## shorted capacitor of monoclinic (P21/c) HfO2 (001) between Ti-ended TiN(111) electrodes, 8 cation planes thick, clamped to the polar phase's lattice, twofold axis a along the polar phase's long axis, rock-salt TiN strained to fit the film, abrupt single-domain model
r2SCAN+rVV10 results
remark: not checked against measurements
energy relative to the same capacitor with a polar film: 3 meV per formula unit
part of the energy relative to the polar capacitor that comes from the two interfaces and the field: 0.42 J/m²

## ZrO2(100) thin-film capacitor (tetragonal P42/nmc polymorph) with Ti-terminated TiN(111) electrodes at zero bias (short circuit), 8 cation planes thick, clamped to the polar phase's lattice, pseudocubic indices, fourfold axis in the plane along the polar phase's long axis, rock-salt TiN strained to fit the film, abrupt single-domain model
PBEsol with a finer k-mesh on r2SCAN+rVV10 geometries results
remark: not checked against measurements
energy relative to the same capacitor with a polar film: 5 meV per formula unit

## Hf0.5Zr0.5O2(100) thin-film capacitor (tetragonal P42/nmc polymorph) with Si-terminated CoSi2(001) electrodes at zero bias (short circuit), 8 cation planes thick, ordered alloy, clamped to the polar phase's lattice, pseudocubic indices, fourfold axis in the plane along the polar phase's long axis, fluorite-type CoSi2 strained to fit the film, abrupt single-domain model
LDA on r2SCAN+rVV10 geometries results
remark: not checked against measurements; the electrode is strained by up to 5.1%; the film didn't stay uniform, so its phase and any polarization are only the starting ones
energy relative to the same capacitor with a polar film: 43 meV per formula unit

## a shorted capacitor of tetragonal (P42/nmc) Hf0.5Zr0.5O2 (100) between W(110) electrodes, 8 cation planes thick, ordered alloy, clamped to the polar phase's lattice, pseudocubic indices, fourfold axis in the plane along the polar phase's long axis, bcc W strained to fit the film, abrupt single-domain model
LDA on r2SCAN+rVV10 geometries results
remark: not checked against measurements
energy relative to the same capacitor with a polar film: 52 meV per formula unit
part of the energy relative to the polar capacitor that comes from the two interfaces and the field: -0.05 J/m²